Calculated properties

| Compound | Case | Theory | Remark | Result |
|---|---|---|---|---|
| Si$_2$H$_6$ at Si-terminated MoSi$_2$(112) (tetragonal polymorph) precovered by 1.8 C$_6$H$_6$ per nm² | simulation cell of 1.65 nm² in the surface plane | rev-vdW-DF2 | this method missed its lab check on clean surfaces | surface binding energy of the adsorbate, E$_b$ (negative if bound) -0.51 eV |
| SiH$_4$/NiSi$_2$(111) (Si termination, CO precoverage 7.8 nm⁻²) | simulation cell of 1.15 nm² in the surface plane | rev-vdW-DF2 | this method missed its lab check on clean surfaces; the surface itself rearranges; the layer rearranges into a lower form than its reference; an adsorbed state may be short-lived; the layer has a lower arrangement that the search missed; the layer is metastable | surface binding energy of the adsorbate, E$_b$ (negative if bound) -0.33 eV; change in adsorption energy relative to the clean surface (positive = weaker binding) -0.13 eV |
| InMe3 adsorbed on β-Si3N4(10-10) with 4.5 NH2 and 4.5 NH per nm² | adsorbed as the whole molecule, 0.76 per square nanometre | HSE06-D3//r2SCAN+rVV10 | not checked against measurements | adsorption energy, negative when adsorption is favourable -1.35 eV |
| NiCp(NO) adsorbed on Ni/Si-terminated NiSi(111) precovered with 2.6 N(CH3)2 per nm² | simulation cell of 1.16 nm² in the surface plane | rev-vdW-DF2 | this method missed its lab check on clean surfaces; the layer rearranges into a higher form than its reference, and a lower one may exist; an adsorbed state may be short-lived | surface binding energy of the adsorbate, E$_b$ (negative if bound) -2.05 eV; change in adsorption energy relative to the clean surface (positive = weaker binding) 0.71 eV |